r²SCAN run on HfTiSi (Ima2) finished: D_calc = 8.260 g/cm³, avg. NN distance rNN = 2.643 Å, a-axis lattice constant = 5.054 Å, lattice constant b = 6.375 Å, c = 6.350 Å, shortest interatomic distance involving Ti = 2.685 Å
rVV10 run on CdSb2S4 (C2/m) finished: formation energy per atom = -0.5 eV/atom
DFT-LDA run on hexagonal ZnCu6Ge (P-6m2) finished: volume = 12 Å³ per atom
r²SCAN run on tetragonal RhTiZr2 (P4/mmm) finished: lowest optical-branch frequency at the BZ center (negative for an imaginary mode) = 105.9 1/cm
WC run on famatinite (Cu3SbS4) finished: electronic DOS in a window of about ±0.2 eV centered on the Fermi energy = 0.203 states/eV per atom
GGA-PBEsol run on monoclinic Zn2HgSSe2 (Cm) finished: vt (polycrystal) = 1.972 km/s, Debye temperature derived from elastic moduli = 231.1 K
GGA-PBEsol run on orthorhombic PdPt3V2 (Pmm2) finished: formation energy per atom = -0.5 eV/atom
HISS run on trigonal Cu2AgPd3 (P-3m1) finished: electronic DOS in a window of about ±0.2 eV centered on the Fermi energy = 0.267 states/eV per atom
r²SCAN run on cubic GaAu2Zr (Fm-3m), at the lattice parameters of ZrCu2Ga finished: electronic DOS in a window of about ±0.2 eV centered on the Fermi energy = 0.262 states/eV per atom, unscreened plasma energy averaged over polarisation directions = 6.172 eV, direction-averaged ρλ = 12.38 10⁻¹⁶ Ω m²
EAM (force field) run on tetragonal CuPt8 (I4/mmm) finished: elastic tensor component C44 = 91.52 GPa, Hill-averaged Poisson ratio = 0.381, longitudinal wave velocity of the polycrystalline aggregate = 4.276 km/s, vt (polycrystal) = 1.875 km/s, Debye temperature derived from elastic moduli = 258.2 K
MACE-MPA-0 (machine-learned potential) run on chalcostibite copper antimony disulfide finished: lowest optical-branch frequency at the BZ center (negative for an imaginary mode) = 31.12 1/cm
r²SCAN run on tetragonal ZnMg3O4 (P4/mmm), -4.5% strain applied along the [100] axis finished: c = 8.556 Å, D_calc = 4.593 g/cm³, avg. NN distance rNN = 2.069 Å, minimum distance from O to its nearest neighbors = 2.069 Å, maximum distance from O to its first-shell neighbors = 2.170 Å, avg. transverse strain εT = 1.018 %